Simulation summary

Q: What does DFT-PBEsol give for neutral nitrogen on the zinc site in V₂ZnN [P6₃/mmc, no. 194] (32-atom simulation cell, with respect to the elemental phases)?
A: The formation energy E_f is 1.35 eV.

Q: What does DFT-r2SCAN give for substitutional nitrogen on the carbon site (site 3 of 4) in Si₂C [Cm, no. 8] (with 12.5% nitrogen)?
A: The density of states N(E) averaged over approximately EF ± 0.4 eV is 0.128 states/eV per atom.

Q: What does DFT-PBEsol give for neutral nitrogen on the arsenic site (site 1 of 2) in Al₄NAs₃ [C2, no. 5] (48-atom simulation cell, with respect to the elemental phases)?
A: The formation energy E_f is -1.48 eV.

Q: What does DFT-HSE06 give for Mg₅Se₃STe [Cm, no. 8]?
A: The mean nearest-neighbour (NN) distance of selenium for a coordination number of 6 is 2.754 angstrom and the mean nearest-neighbour (NN) distance of sulfur for a coordination number of 6 is 2.672 angstrom.

Task: estimate the DFT-HSE06 result for rhombohedral ErOF.
Answer: maximum atom-resolved spin moment 2.954 μB

Q: What does DFT-r2SCAN give for substitutional arsenic on the germanium site in Y₅Ge₃C [P6₃/mcm, no. 193] (sublattice concentration 1/12)?
A: The energy of substitution is -1.39 eV.

Task: estimate the DFT-r2SCAN result for Sc substituting for Zn in Cu2ZnSnS4 [I-4] (1 in 4).
Answer: length of lattice vector a 5.447 angstrom, c-axis length 10.93 angstrom, average distance from the dopant site to its 4 nearest neighbors 2.461 angstrom and relative change in mean atomic volume 2.337 %

Task: estimate the DFT-r2SCAN result for the neutral nitrogen interstitial in Co₃Ga₂Al [P4/mmm, no. 123] (24-atom host supercell).
Answer: density of states N(E) averaged over approximately EF ± 0.4 eV 0.398 states/eV per atom, spin polarisation of the electronic states near the Fermi level 25.98 %, net μ_spin per cell 6.3 μB and maximum atom-resolved spin moment 0.864 μB

Task: estimate the MS-B86bl result for a (0 0 1) slab of Hf₂CrN₃ [I4/mmm, no. 139] (thickness t = 6.6 Å).
Answer: density of states N(E) averaged over approximately EF ± 0.2 eV 0.305 states/eV per atom, spin polarisation of the electronic states near the Fermi level 20.45 % and maximum atom-resolved spin moment 2.854 μB

Task: estimate the DFT-PBEsol result for a neutral silicon-site vacancy in SrRhGe₂Si [I4mm, no. 107] (45-atom simulation cell, with respect to the elemental phases) (remark: doubtful).
Answer: formation energy E_f 1.70 eV

Q: What does AM05 give for a neutral Pt vacancy in MgPt4PdSb [P4/mmm] (28-atom cell)?
A: The density of states N(E) averaged over approximately EF ± 0.4 eV is 0.456 states/eV per atom.

Q: What does DFT-r2SCAN give for the neutral hydrogen interstitial in Y₂RhPt₅ [Pbam, no. 55] (32-atom host supercell)?
A: The maximum change in position of a host atom is 0.107 angstrom.

Q: What does r2SCAN+SOC give for a neutral Ta-on-Nb antisite in Ta4Nb2C3 [P31m] (27-atom cell, from the pure elements) (remark: doubtful: it includes the strain energy of another functional's geometry)?
A: The formation energy E_f is -0.19 eV.

Q: What does DFT-HSE06 give for a (1 1 0) slab of LaY₄As₅ [C2/m, no. 12] (thickness t = 7.8 Å)?
A: The calculated direct band gap is 0.986 eV.

Q: What does PET-MAD-S 1.6 (machine-learned potential) give for a (11-20) slab of NbRuGe [P-6m2, no. 187] (thickness t = 8.5 Å)?
A: The specific surface energy is 2.39 J/m^2.

Task: estimate the MACE-MPA-0 (machine-learned potential) result for Hf₂Ga₅ [P4/mbm, no. 127].
Answer: B0 75 GPa